Computed values

r2SCAN meta-GGA run on ditantalum silicide [I4/mcm, no. 140], freestanding 1.16-nm-thick (110)-oriented thin film, 11 atomic layers thick, Ta surface and Si subsurface layers on each side, 0.75 Å apart before relaxation (remark: not checked against measurements) finished: energy per atom relative to the bulk crystal at 0 K (excess atoms referenced to diamond-structure Si) = 0.359 eV atom⁻¹, E_excess/A_nominal at 0 K (surplus atoms vs. diamond Si) = 2.09 J/m^2